Simulation summary

Task: estimate the N12 result for substitutional mercury on the thallium site (Hg<sub>Tl</sub>) in tetragonal NbTlBa<sub>2</sub>O<sub>6</sub> (I4/m, No. 87) (substituted fraction x = 1/4) (remark: doubtful: it includes the strain energy of another functional's geometry).
Answer: energy of substitution 2.12 eV

Task: estimate the HSE06 result for substitutional nitrogen on the oxygen site (N<sub>O</sub>) (site 4 of 5) in orthorhombic TiAlScO<sub>5</sub> (Cmc2<sub>1</sub>, No. 36) (substituted fraction x = 1/30).
Answer: energy of substitution 5.48 eV

Task: estimate the SevenNet-l3i5 (machine-learned potential) result for Li substituting for Al in Ti2AlN (P63/mmc) (1 in 8).
Answer: energy of substitution 1.68 eV

Task: estimate the LDA result for substitutional arsenic on the nitrogen site (As<sub>N</sub>) in rhombohedral InHf<sub>2</sub>N (R-3m, No. 166) (substituted fraction x = 1/7) (remark: doubtful: it includes the strain energy of another functional's geometry).
Answer: energy of substitution 4.84 eV

Q: What does SevenNet-l3i5 (machine-learned potential) give for substitutional oxygen on the nitrogen site (O<sub>N</sub>) in orthorhombic ordered In<sub>0.5</sub>Ga<sub>1.5</sub>NAs (Cmm2, No. 35) (substituted fraction x = 1/8)?
A: The energy of substitution is -2.53 eV.

Task: estimate the vdW-DF2 result for Hg substituting for Al (next to 6 Al, 3 Ta and 3 Ti) in Ti3Ta2Al2C3 (R3m) (1 in 8) (remark: doubtful: it includes the strain energy of another functional's geometry).
Answer: energy of substitution 1.66 eV

Task: estimate the HSE06 result for substitutional silicon on the gallium site (Si<sub>Ga</sub>) in tetragonal GaAu<sub>4</sub>La<sub>2</sub>Ge<sub>3</sub> (P-4m2, No. 115) (substituted fraction x = 1/4).
Answer: energy of substitution 0.53 eV

Task: estimate the PET-OMat-S (machine-learned potential) result for substitutional arsenic on the nitrogen site (As<sub>N</sub>) (next to 2 Ga and 2 In) in monoclinic ordered In<sub>0.4</sub>Ga<sub>0.4</sub>Al<sub>0.2</sub>N (Cm, No. 8) (substituted fraction x = 1/25).
Answer: energy of substitution 2.41 eV

Q: What does r²SCAN+D3(BJ)-ATM give for Y substituting for Zr (site 2 of 2) in D024 ZrPt3 (P63/mmc) (1 in 8)?
A: The energy of substitution is 0.00 eV.

Task: estimate the LDA result for P substituting for S (5-fold site) in In3S4 (P-1) (1 in 20) (remark: doubtful: it includes the strain energy of another functional's geometry).
Answer: energy of substitution 1.03 eV

Q: What does BEEF-vdW give for substitutional selenium on the sulfur site (Se<sub>S</sub>) in orthorhombic AgPS (Pnma, No. 62) (substituted fraction x = 1/8) (remark: doubtful: it includes the strain energy of another functional's geometry)?
A: The energy of substitution is 0.33 eV.

Task: estimate the PET-MAD-S 1.6 (machine-learned potential) result for substitutional barium on the lanthanum site (Ba<sub>La</sub>) (next to 4 Pd and 8 Si) in orthorhombic PdLa<sub>2</sub>Si<sub>3</sub> (Fmmm, No. 69) (substituted fraction x = 1/8).
Answer: energy of substitution 1.02 eV

Q: What does LDA give for Sb substituting for Te in SnTe2 (C2/m) (1 in 16) (remark: doubtful)?
A: The energy of substitution is 0.31 eV.

Task: estimate the HSE06 result for substitutional tantalum on the niobium site (Ta<sub>Nb</sub>) (site 1 of 3) in orthorhombic WNb<sub>5</sub>C<sub>2</sub>N<sub>4</sub> (Imm2, No. 44) (substituted fraction x = 1/10).
Answer: energy of substitution -0.03 eV

Q: What does r2SCAN give for S substituting for F (site 1 of 3) in NiBiF5 (C2/c) (1 in 20) (remark: not the ground state)?
A: The energy of substitution is 4.38 eV.

Q: What does PBEsol give for substitutional indium on the tin site (In<sub>Sn</sub>) (site 3 of 3) in monoclinic Sn<sub>3</sub>BaS<sub>4</sub> (Pm, No. 6) (substituted fraction x = 1/12)?
A: The energy of substitution is 0.53 eV.

Task: estimate the BEEF-vdW result for Zn substituting for Co (next to 8 Co and 4 Rh) in Rh4Co5 (I4/mmm) (1 in 15) (remark: doubtful: it includes the strain energy of another functional's geometry).
Answer: energy of substitution -0.28 eV

Q: What does HSE06 give for substitutional niobium on the protactinium site (Nb<sub>Pa</sub>) in fluorite PaO<sub>2</sub> (substituted fraction x = 1/8)?
A: The energy of substitution is 4.01 eV.

Q: What does AM05 give for substitutional copper on the silicon site (Cu<sub>Si</sub>) in zinc-blende Si<sub>0.5</sub>Ge<sub>0.5</sub> (F-43m, No. 216) (substituted fraction x = 1/27) (remark: doubtful: it includes the strain energy of another functional's geometry)?
A: The energy of substitution is 1.68 eV.

Task: estimate the r2SCAN result for substitutional cobalt on the copper site (Co<sub>Cu</sub>) (site 2 of 2) in triclinic Zn<sub>10</sub>Cu<sub>2</sub>Mg (P-1, No. 2) (substituted fraction x = 1/4).
Answer: energy of substitution 0.24 eV

Q: What does PBEsol give for substitutional arsenic on the phosphorus site (As<sub>P</sub>) in hexagonal Sn<sub>3</sub>Zr<sub>5</sub>P (P6<sub>3</sub>/mcm, No. 193) (substituted fraction x = 1/4)?
A: The energy of substitution is 0.69 eV.

Q: What does HSE06 give for substitutional platinum on the silicon site (Pt<sub>Si</sub>) (next to 3 Co and 6 Ti) in hexagonal CoTiSi (P-62m, No. 189) (substituted fraction x = 1/9)?
A: The energy of substitution is 1.56 eV.

Q: What does r²SCAN+rVV10 give for Bi substituting for V in alpha-V2O5 (Pmmn) (1 in 8) (remark: doubtful: the cell isn't fully relaxed)?
A: The energy of substitution is 7.24 eV.

Q: What does LDA give for substitutional cadmium on the technetium site (Cd<sub>Tc</sub>) in B2 TcV (substituted fraction x = 1/16) (remark: doubtful: it includes the strain energy of another functional's geometry)?
A: The energy of substitution is 2.17 eV.